Computed values

compound & symmetry & case & theory & remark & result \\
\hline
SmCu₂Ge₂ & #139 & - & HSE06 & not the ground state & magnetization M 1.18 μ_B/atom \\
W-Ru-Pt-Ni compound W$_2$RuPt$_3$Ni$_2$ & #69 & - & r2SCAN & - & E$_{form}$ -0.03 eV per atom \\
WTi$_3$C$_4$ (tungsten titanium carbide) & #38 & - & r2SCAN & - & D(E) averaged from about 0.2 eV below to about 0.2 eV above E$_F$ 0.401 states/eV per atom \\
RbIO$_3$ (rubidium iodate) & #160 & on the lattice of KIO3 & r2SCAN & - & average electronic part of the relative permittivity 3.556; orientationally averaged refractive index in the long-wavelength limit 1.886; signed birefringence (n$_ε$ − n$_ω$) -0.143 \\
Al2In2NP2As & Pm & - & LDA & - & V/N 20.0 Å3/atom \\
ordered Hf$_{0.25}$Zr$_{0.75}$P & #221 & - & PBEsol & - & E$_{form}$ -1.41 eV per atom \\
Cd5ZnSe3STe2 & Cm & - & rev-vdW-DF2 & - & V/N 30.1 Å3/atom \\
WNi2Au & P4/mmm & - & PBEsol & without LO-TO splitting & ω$_{max}$(Γ) 253 cm^-1 \\
KTlSn$_2$Br$_6$ (potassium thallium tin bromide) & #146 & - & MACE-MPA-0 (machine-learned potential) & - & softest optical mode frequency at q = 0 (negative if unstable) 30.75 cm^-1 \\
La2PdIrIn4 & Amm2 & - & SCAN & doubtful: it includes the strain energy of another functional's geometry & E$_{form}$ -0.77 eV per atom \\
Cu$_2$CdTiS$_4$ (copper cadmium titanium sulfide) & #121 & - & N12 & doubtful & average electronic part of the relative permittivity 9.665; orientationally averaged refractive index in the long-wavelength limit 3.109 \\
AgGaGeSe$_4$ & #82 & - & HSE06 & - & incompressibility 32 GPa \\